α-cristobalite SiO$_2$ (101) with silanol number α$_{OH}$ = 4.9 nm⁻² (single silanols), C atom (in C8H19MoN2S; bonded to 3 H and C; one of 6 alike) of the adsorbed product of the step O-Mo(NtBu)2(NMe2)* + H2S → O-Mo(NtBu)2(SH)* + HNMe2 (earlier: Mo(NtBu)2(NMe2)2 binds at O-H and loses NMe2 as HNMe2), surface coverage 0.61 nm⁻²
functional: r2SCAN on r2SCAN+rVV10 geometries
remark: the product may have lower forms
Bader charge on C in the ground state: 0.04 e
Bader charge on core-ionised C, counting the hole's positive charge: -1.09 e
Bader electron gain ΔN of the adsorbate in response to core ionization (overestimates the transferred charge): 0.08
difference between the highest and lowest initial-state C 1s shifts of like atoms: 0.21 eV

bare Ru(0001) slab, C atom (bonded to 3 H and C, and to Ru of the surface) of intact adsorbed Mo(NtBu)2(NMe2)2, surface coverage 0.63 nm⁻²
functional: r2SCAN on r2SCAN+rVV10 geometries
remark: partly dissociated, with a bond stretched by over 18%
Bader charge on C in the ground state: -0.08 e
Bader charge on core-ionised C, counting the hole's positive charge: -1.12 e
Bader electron gain ΔN of the adsorbate in response to core ionization (overestimates the transferred charge): 0.57

bare Cu(111) slab, C atom (bonded to 3 H and N; one of 6 alike) of intact adsorbed Sb(NMe2)3, surface coverage 1.14 nm⁻²
functional: r2SCAN on r2SCAN+rVV10 geometries
Bader charge on C in the ground state: 0.32 e
Bader charge on core-ionised C, counting the hole's positive charge: -0.77 e
Bader electron gain ΔN of the adsorbate in response to core ionization (overestimates the transferred charge): 0.61
difference between the highest and lowest initial-state C 1s shifts of like atoms: 0.23 eV

clean (0001) surface of β-Si$_3$N$_4$, C atom (bonded to 3 H and C; one of 4 alike) of intact adsorbed Hf(NEtMe)4, surface coverage 0.67 nm⁻²
functional: r2SCAN on r2SCAN+rVV10 geometries
remark: the surface is metastable, as it has a lower form; partly dissociated, with a bond stretched by over 18%
Bader charge on C in the ground state: -0.04 e
Bader charge on core-ionised C, counting the hole's positive charge: -1.11 e
Bader electron gain ΔN of the adsorbate in response to core ionization (overestimates the transferred charge): 0.13
difference between the highest and lowest initial-state C 1s shifts of like atoms: 0.25 eV

4H-SiC (P63mc), Al on Si's site next to interstitial C, 4H polytype, charge -1, on the Si site with 4 C at 1.88 to 1.89 Å and the C site with 4 Si at 1.88 to 1.90 Å, atom: C with 1 C at 1.34 Å, 2 Si at 1.78 to 1.87 Å and 1 Al at 2.12 Å, part of the defect
functional: DFT (r2SCAN)
ground-state Bader charge of C: -1.42 e

hydroxylated wurtzite ZnO(0001), with 5.6 bridging OH per nm², C atom (in C4H10AlO; bonded to 3 H and C; one of 2 alike) of the adsorbed product of the step O-H* + AlMe2(OiPr) → O-AlMe(OiPr)* + CH4, coverage 0.92 per nm²
functional: r2SCAN on r2SCAN+rVV10 geometries
remark: the slab has an unscreened polarization field; the product may have lower forms
Bader charge on C in the ground state: -0.01 e
Bader charge on core-ionised C, counting the hole's positive charge: -1.10 e
Bader electron gain ΔN of the adsorbate in response to core ionization (overestimates the transferred charge): 0.12
difference between the highest and lowest initial-state C 1s shifts of like atoms: 0.15 eV

clean, distorted cubic TaN(100) surface, C atom (bonded to 3 H and Si; one of 3 alike) of intact adsorbed SiHMe3, surface coverage 0.65 nm⁻²
functional: r2SCAN on r2SCAN+rVV10 geometries
remark: the thin slab distorts; the surface is metastable, as it has a lower form; at best metastable, as a reacted form is lower; the hole is probably overscreened in this small cell
Bader charge on core-ionised C, counting the hole's positive charge: -1.47 e
Bader electron gain ΔN of the adsorbate in response to core ionization (overestimates the transferred charge): 0.41

bare GaAs (110) substrate, C atom (in CH3; bonded to 3 H, and to Ga of the surface) of the adsorbed product of the step AlMe3 → AlMe2* + Me*, surface coverage 0.74 nm⁻²
functional: r2SCAN on r2SCAN+rVV10 geometries
remark: the product may have lower forms
Bader charge on C in the ground state: -0.37 e
Bader charge on core-ionised C, counting the hole's positive charge: -1.21 e
Bader electron gain ΔN of the adsorbate in response to core ionization (overestimates the transferred charge): 0.42

a-HfO$_2$ (6.7 OH/nm²), C atom (in C9H21O3Ti; bonded to 3 H and C; one of 6 alike) of the adsorbed product of the step O-H* + Ti(OiPr)4 → O-Ti(OiPr)3* + iPrOH, surface coverage 0.84 nm⁻²
functional: r2SCAN on r2SCAN+rVV10 geometries
remark: one small patch, and a learned potential made the glass; the product may have lower forms
Bader charge on C in the ground state: 0.04 e
Bader charge on core-ionised C, counting the hole's positive charge: -1.11 e
Bader electron gain ΔN of the adsorbate in response to core ionization (overestimates the transferred charge): 0.13
difference between the highest and lowest initial-state C 1s shifts of like atoms: 0.35 eV

hydroxylated α-Al2O3(0001), with 15.3 bridging OH per nm², C atom (in C4H13AlN; bonded to 2 H, N and C) of the adsorbed product of the step O-H* + AlH3(NEtMe2) → O-AlH2(NEtMe2)* + H2, coverage 0.73 per nm²
functional: r2SCAN on r2SCAN+rVV10 geometries
remark: the product may have lower forms
Bader charge on C in the ground state: 0.28 e
Bader charge on core-ionised C, counting the hole's positive charge: -0.78 e
Bader electron gain ΔN of the adsorbate in response to core ionization (overestimates the transferred charge): 0.09

0.5 ML O(3-fold hollow)/Mo(110)-(2×1), C atom (bonded to 3 H and N; one of 8 alike) of intact adsorbed Ti(NMe2)4, surface coverage 0.89 nm⁻²
functional: r2SCAN on r2SCAN+rVV10 geometries
remark: at best metastable, as a reacted form is lower
Bader charge on C in the ground state: 0.29 e
Bader charge on core-ionised C, counting the hole's positive charge: -0.83 e
Bader electron gain ΔN of the adsorbate in response to core ionization (overestimates the transferred charge): 0.47
difference between the highest and lowest initial-state C 1s shifts of like atoms: 0.39 eV

bare Co(0001) slab, C atom (bonded to H and 2 C, and to Co of the surface; one of 3 alike) of intact adsorbed benzotriazole, surface coverage 1.19 nm⁻²
functional: r2SCAN on r2SCAN+rVV10 geometries
Bader charge on C in the ground state: -0.08 e
Bader charge on core-ionised C, counting the hole's positive charge: -1.22 e
Bader electron gain ΔN of the adsorbate in response to core ionization (overestimates the transferred charge): 0.90
difference between the highest and lowest initial-state C 1s shifts of like atoms: 0.36 eV

anatase TiO$_2$(001) hydroxylated to 4.7 terminal OH groups/nm², C atom (bonded to N and 2 C; C-N 1.37 Å, C-C 1.40 to 1.41 Å) of intact adsorbed benzotriazole, surface coverage 0.78 nm⁻²
functional: r2SCAN on r2SCAN+rVV10 geometries
remark: the real surface's full reconstruction is left out
Bader charge on C in the ground state: 0.48 e
Bader charge on core-ionised C, counting the hole's positive charge: -0.81 e
Bader electron gain ΔN of the adsorbate in response to core ionization (overestimates the transferred charge): 0.11

bare Ir(111) slab, C atom (in C5H5Mg; bonded to H, 2 C and Mg; one of 5 alike) of reacted MgCp2 (split into C5H5Mg (on Ir) and C5H5 (on Ir)), surface coverage 0.98 nm⁻²
functional: r2SCAN on r2SCAN+rVV10 geometries
remark: other products may be lower; a charge-transfer final state, so the main line may lie higher
Bader charge on core-ionised C, counting the hole's positive charge: -1.29 e
Bader electron gain ΔN of the adsorbate in response to core ionization (overestimates the transferred charge): 0.52

V2N (P-31m), C migration by the interstitial mechanism, on the way C takes a site of N and pushes that atom out, at the highest saddle for diffusion along [001], C next to 6 V, host N displaced off the lattice sites
functional: DFT (r2SCAN)
partial charge on carbon from Bader analysis: -1.79 e
C Bader volume: 10.2 Å3

clean Si(111)-(2×2) adatom–rest-atom surface, C atom (in C5H7O2; bonded to O and 2 C; one of 2 alike) of reacted acetylacetone (enol) (split into C5H7O2 (on Si) and H (on Si)), surface coverage 0.65 nm⁻²
functional: r2SCAN on r2SCAN+rVV10 geometries
remark: the real surface's full reconstruction is left out; other products may be lower
Bader charge on C in the ground state: 0.59 e

bare Pt(111) slab, C atom (in C2H4; bonded to 2 H and C, and to Pt of the surface; one of 2 alike) of the adsorbed product of the step Et* → CH2=CH2* + H* (earlier: Et is adsorbed alone), surface coverage 0.94 nm⁻²
functional: r2SCAN on r2SCAN+rVV10 geometries
remark: the program warned about the relaxation's electronic state; the product may have lower forms
Bader charge on C in the ground state: -0.07 e
Bader charge on core-ionised C, counting the hole's positive charge: -1.06 e
Bader electron gain ΔN of the adsorbate in response to core ionization (overestimates the transferred charge): 0.82

an extra C atom in amorphous Mo2C, in one cell, at the most stable site, with nearby atoms Mo 1.99, Mo 2.02, Mo 2.10, Mo 2.13, Mo 2.16 Å away
functional: DFT (r2SCAN)
remark: a learned potential made the glass
C net atomic charge (Bader partitioning): -1.35 e
approximate partial volume of C: 5.8 Å3
max. host atom displacement (C moves most): 0.37 Å

ZrO$_2$(-111) (monoclinic, hydroxylated, bridging OH at 4.5 nm⁻²), C atom (bonded to 2 C and S) of intact adsorbed PhSH, surface coverage 0.75 nm⁻²
functional: r2SCAN on r2SCAN+rVV10 geometries
remark: at best metastable, as a reacted form is lower
Bader charge on C in the ground state: -0.23 e
Bader charge on core-ionised C, counting the hole's positive charge: -1.24 e
Bader electron gain ΔN of the adsorbate in response to core ionization (overestimates the transferred charge): 0.13

hydroxylated β-Ga2O3(010), with 5.8 terminal OH and 5.8 bridging OH per nm², C atom (in C2H6GaO; bonded to 3 H and C) of the adsorbed product of the step O-GaEt2* + H2O → O-GaEt(OH)* + C2H6 (earlier: GaEt3 binds at O-H and loses Et as C2H6), coverage 0.73 per nm²
functional: r2SCAN on r2SCAN+rVV10 geometries
remark: the product may have lower forms
Bader charge on C in the ground state: 0.03 e
Bader charge on core-ionised C, counting the hole's positive charge: -1.07 e
Bader electron gain ΔN of the adsorbate in response to core ionization (overestimates the transferred charge): 0.13

AlN(0001) with 75% F coverage relative to the top-layer Al sites, C atom (in C2H5Zn; bonded to 2 H, C and Zn) of reacted ZnEt2 (split into C2H5Zn (on F) and C2H5 (on Al)), surface coverage 1.00 nm⁻²
functional: r2SCAN on r2SCAN+rVV10 geometries
remark: the slab has an unscreened polarization field; other products may be lower
Bader charge on C in the ground state: -0.28 e
Bader charge on core-ionised C, counting the hole's positive charge: -1.15 e
Bader electron gain ΔN of the adsorbate in response to core ionization (overestimates the transferred charge): 0.14

bare Pnma-NiSi(010) (shortest cell edge along b), C atom (bonded to 2 H and 2 C) of intact adsorbed CpH, surface coverage 0.89 nm⁻²
functional: r2SCAN on r2SCAN+rVV10 geometries
remark: the thin slab distorts; the surface is metastable, as it has a lower form
Bader charge on C in the ground state: 0.02 e
Bader charge on core-ionised C, counting the hole's positive charge: -1.05 e
Bader electron gain ΔN of the adsorbate in response to core ionization (overestimates the transferred charge): 0.50